r2SCAN+rVV10 gives the reaction Si-N + HBr → Si-Br + H-N of one molecule with one Si-N bond in a-SiOCN containing 11 at.% H (Si40O40N18C10H14 cell) (attack on Si bonded to 2 O and 2 N, at one 1.69 Å bond chosen for a low-energy TS, the leaving N linked to 1 H and 2 Si with angles of 117° and 135° to that bond) (remark: barely checked against measurements; the glass is a bond-switching model; probably about 0.2 eV too low, to judge by coupled cluster on molecules; the highest of 2 saddles; the attacked bond doesn't fully break) an energy of the transition state with respect to the separated reactants (free molecule and glass) of 0.05 eV and an Ea (from the molecule's lowest state next to the bond) of 0.52 eV.
RPBE//r2SCAN+rVV10 predicts that the etch step (*O)2SiF2 + HCl(g) + NH3(g) → (*O)SiClF2 + *OH + NH3(g) (HCl breaking the Si-O back bond, with NH3 as the proton's relay; once the site has reacted with 1 HF) on α-cristobalite SiO2(101) with 4.9 single silanols per nm² (1.63 nm² cell) (remark: r2SCAN+rVV10 missed its lab check on barriers; a higher saddle may lie on the way; the saddle covers only a later part of the step) has a TS energy relative to isolated reactants of 0.42 eV.
PBE0-D3(BJ) on r2SCAN+rVV10 geometries gives the reaction W-O + NH3 → W-NH2 + H-O of one molecule with one W-O bond in a-WO3 (lowest value found among bonds of this type) (remark: barely checked against measurements; a learned potential made the glass; its cells are open ones, with large voids; probably about 0.2 eV too low, to judge by coupled cluster on molecules; the search is unsure in glasses with a metal) an energy of the transition state with respect to the separated reactants (free molecule and glass) of -0.88 eV.
rev-vdW-DF2 on r2SCAN+rVV10 geometries predicts that the reaction Hf-O + CH3OH → Hf-OCH3 + H-O of one molecule with one Hf-O bond in amorphous HfSiO4 (at one 2.11 Å bond picked as typical, with the attacked Hf bonded to 6 O, and the leaving O to 1 Si and 2 Hf at angles of 92° and 135° to the bond) (remark: barely checked against measurements; a learned potential made the glass; other bonds change too; probably about 0.2 eV too low, to judge by coupled cluster on molecules; the search is unsure in glasses with a metal; the attacked bond doesn't fully break) has an energy of the transition state with respect to the separated reactants (free molecule and glass) of 1.58 eV and an Ea (from the molecule's lowest state next to the bond) of 1.02 eV.
PBE0-D3(BJ) on r2SCAN+rVV10 geometries gives the reaction Si-O + CH3OH → Si-OCH3 + H-O of one molecule with one Si-O bond in amorphous SiOC (9 at.% C, no H, modeled as Si42C10O64) (scission of a representative 1.66 Å bond, with 3 O and 1 C around the attacked silicon and 2 Si subtending 129° at the leaving oxygen) (remark: barely checked against measurements; the glass is a bond-switching model; probably about 0.2 eV too low, to judge by coupled cluster on molecules) an energy of the transition state with respect to the separated reactants (free molecule and glass) of 1.80 eV and an Ea (from the molecule's lowest state next to the bond) of 2.39 eV.
PBE0-D3(BJ) on r2SCAN+rVV10 geometries predicts that the reaction Hf-O + H2S → Hf-SH + H-O of one molecule with one Hf-O bond in a-HfO2 (attack on Hf bonded to 5 O, cleaving one typical 2.01 Å bond to O that links 3 Hf, at 104° and 137° to that bond) (remark: barely checked against measurements; a learned potential made the glass; other bonds change too; probably about 0.2 eV too low, to judge by coupled cluster on molecules; the search is unsure in glasses with a metal; the attacked bond doesn't fully break) has an energy of the transition state with respect to the separated reactants (free molecule and glass) of 4.59 eV and an Ea (from the molecule's lowest state next to the bond) of 0.18 eV.
r2SCAN on r2SCAN+rVV10 geometries predicts that the reaction As-Se + HF → As-F + H-Se of one molecule with one As-Se bond in a-As2Se3 (lowest value found among bonds of this type) (remark: barely checked against measurements; a learned potential made the glass; probably about 0.2 eV too low, to judge by coupled cluster on molecules) has an energy of the transition state with respect to the separated reactants (free molecule and glass) of 0.63 eV.
rev-vdW-DF2 on r2SCAN+rVV10 geometries predicts that the reaction La-O + CH3OH → La-OCH3 + H-O of one molecule with one La-O bond in a-La2Si2O7 (one representative site: d(La–O) = 2.64 Å, attacked La neighbors 8 O, leaving O neighbors 1 Si + 3 La, ∠La–O–X = 94°, 98°, 113° from this bond) (remark: barely checked against measurements; a learned potential made the glass; other bonds change too; probably about 0.2 eV too low, to judge by coupled cluster on molecules; the search is unsure in glasses with a metal) has an energy of the transition state with respect to the separated reactants (free molecule and glass) of 2.05 eV and an Ea (from the molecule's lowest state next to the bond) of 1.06 eV.